First-principles data

MGGAC predicts that InAl₂As₃ (Pmn2₁, #31) has an orientationally averaged effective hole mass (harmonic average) of 0.412 m_e.
WC gives Cs₂ZrBr₅Cl (Cm, #8) (remark: doubtful) an orientationally averaged effective hole mass (harmonic average) of 1.442 m_e.